First-principles data

Crystal & Case & Method & Remark & EB(Hf 4f, with defect) − EB(Hf 4f, same atom without defect) [eV] \\
\hline
interface model of orthorhombic Hf0.5Zr0.5O2(100) on a-SiO2 & Hf atom (bonded to 6 O at 1.96 to 2.82 Å and 1 H at 1.98 Å; bonded to the added H; 1.3 Å into the orthorhombic Hf0.5Zr0.5O2 from the interface) at an O vacancy with added H (charge +1; 0.4 Å into the orthorhombic Hf0.5Zr0.5O2 from the interface) in a stack & r2SCAN ΔSCF on HSE06 geometries & atoms' shifts narrowly missed their lab check; one small model of the interface; the alloy is an ordered stand-in; includes a wider rearrangement of the stack; the frozen core made Hf's shifts 21% too large in test molecules & 0.06 \\